Calculated properties

Calculations on an O atom (bonded to 4 Ga; 2.86 Å from the defect) at an O vacancy (charge +2; the missing O was bonded to 1 In and 2 Ga; nearest metals Ga at 2.1 Å, Ga at 2.3 Å, Ga at 2.5 Å, In at 2.9 Å and Ga at 2.9 Å) in amorphous oxide with a metal composition of In:Ga:Zn = 1:4:1 with HSE06 on r2SCAN geometries (remark: such values missed their lab check; a learned potential made the glass) yield a quadrupole coupling C_Q of ¹⁷O of 2.79 MHz.

With TASK on r2SCAN geometries, we obtain for heavily boron-doped β-Ga$_2$O$_3$ (C2/m) with dopants occupying 8.33% of the gallium sites (3.2×10²¹ atoms/cm³) (neutral dopant in a periodic supercell, site coordinated by 4 O, undoped r2SCAN lattice parameters, without SOC) (remark: the same calculation in HSE06 missed its lab check; other states lie between the host-like edges) a computed change in the band gap on doping (between the host-like band edges) of 0.172 eV.